DFT results

compound & case & functional & remark & binding energy (positive if bound) relative to a free H atom and a free OH radical (charge 0 before and after) [eV] & binding energy (positive if bound) relative to a free H atom and a free OH radical (Fermi level at the VBM of Ge) [eV] & binding energy (positive if bound) relative to a free H atom and a free OH radical (Fermi level at mid-gap of Ge) [eV] & binding energy (positive if bound) relative to a free H atom and a free OH radical (Fermi level at the CBM of Ge) [eV] \\
\hline
regular Ge-Ge bond with added H and OH near the interface of GeO2 on Ge(001) & 1.1 Å into the Ge from interface 1 & DFT-r2SCAN & one site in one model; a lower structure may be missing; not checked against measurements & 5.08 & 5.08 & 5.08 & 5.08 \\